DFT results

Task: estimate the B3LYP result for Al2AsP in P-4m2 (remark: doubtful: it includes the strain energy of another functional's geometry).
Answer: formation energy referenced to the F-43m phases of AlP and AlAs 9.569 meV per atom